Relaxed structures from a DFT study of the aqueous cleavage of the Ge-Si bond of Ge(SiH3)(OH)2-SiH3 (a cluster model of SiGe) by HF with H3O⁺; 3 further explicit waters, its parts already together

They can include metastable forms and fragments. Learned potentials proposed many of the starting structures.

The products' complex (1 F, 1 Ge, 18 H, 6 O and 2 Si atoms, charge +1, singlet), relaxed in B3LYP-D4 in a continuum of water:
28
pbc="F F F"
O -0.022 -1.344 -1.73
Ge -0.305 0.504 -1.674
O -1.712 0.733 -0.64
Si 1.751 1.721 -1.406
Si -0.823 3.123 1.715
F -0.999 0.741 -3.291
O 1.957 -2.094 -0.439
O -1.534 -0.977 1.409
O 1.249 -0.808 1.829
O -1.908 -2.819 -0.752
H -0.8 -1.923 -1.407
H -0.429 3.541 0.347
H 2.091 1.628 0.028
H 2.742 1.048 -2.273
H 1.456 3.102 -1.839
H -0.11 1.874 2.074
H -2.287 2.903 1.772
H -0.448 4.192 2.674
H -1.707 -3.769 -0.767
H 2.794 -1.761 -0.803
H 0.856 -1.685 -1.218
H 1.459 0.141 1.811
H -1.673 0.153 0.178
H -0.573 -0.97 1.616
H 1.599 -1.129 2.676
H 1.825 -1.627 0.428
H -1.667 -1.764 0.845
H -2.784 -2.732 -1.164

The reactants' complex (1 F, 1 Ge, 18 H, 6 O and 2 Si atoms, charge +1, singlet), relaxed in B3LYP-D4 in a continuum of water:
28
pbc="F F F"
O 1.37 -1.048 -1.181
Ge 0.352 -0.292 0.308
O -1.181 -1.206 -0.022
Si 1.587 -1.125 2.196
Si -0.067 1.983 -0.332
F -0.767 0.835 2.511
O -3.669 -0.112 0.12
O 0.272 -0.585 -3.482
O 3.885 -0.43 -1.133
O -3.129 1.208 2.351
H 2.359 -0.807 -1.202
H 0.224 0.371 -3.646
H 2.654 -2.028 1.703
H 0.644 -1.866 3.065
H 2.178 0.03 2.909
H -1.507 2.268 -0.142
H 0.768 2.863 0.518
H 0.307 2.144 -1.758
H -3.613 0.794 3.083
H -1.167 -2.125 0.291
H -1.793 0.988 2.469
H -2.775 -0.514 -0.008
H 0.977 -0.869 -2.102
H 0.761 -0.946 -4.239
H 4.46 -1.113 -1.515
H 4.089 0.378 -1.632
H -3.421 0.733 1.516
H -3.799 0.472 -0.644

An intermediate (1 F, 1 Ge, 18 H, 6 O and 2 Si atoms, charge +1, singlet), relaxed in B3LYP-D4 in a continuum of water:
28
pbc="F F F"
O -0.463 0.075 1.466
Ge 0.896 0.634 0.389
O 1.652 -1.527 0.537
Si 0.529 0.261 -1.958
Si 2.885 1.285 1.568
F -3.014 0.008 -1.343
O -0.191 -3.292 -0.422
O -2.197 -1.532 0.275
O 0.027 2.542 0.478
O -2.435 2.466 -0.333
H -0.154 -0.198 2.345
H 2.495 -1.727 0.099
H -0.242 1.388 -2.53
H -0.168 -1.027 -2.154
H 1.883 0.207 -2.561
H 4.021 0.491 1.046
H 3.113 2.734 1.357
H 2.66 0.994 3.004
H -2.651 -0.711 -0.658
H 1.009 -2.21 0.208
H -0.221 -4.165 0.004
H -0.049 -3.474 -1.365
H -1.6 -2.229 -0.09
H -1.581 -0.959 0.812
H 0.475 3.233 -0.04
H -0.947 2.537 0.178
H -2.663 1.58 -0.698
H -3.068 2.616 0.387
